Simulation summary

- monoclinic Ba3Cu4As4 [#12]: r2SCAN interband ε2 (0.5 eV) 3.6, interband ε2 (0.75 eV) 8.3, interband ε2 (1 eV) 7.8, interband ε2 (1.25 eV) 11, interband ε2 (1.5 eV) 10, interband ε2 (2 eV) 14
- tetragonal LaZnGa3 [#107]: r2SCAN states at the Fermi level 0.25 per eV per atom
- triclinic C12H17BO4S [#2]: r2SCAN+rVV10 electron mass (at 6° from the normal to the bc plane) 18 m_e, electron mass (at 2° from c) 27 m_e
- monoclinic C10H14N8NiO2 [#12]: r2SCAN+rVV10 density 1.60 g/cm³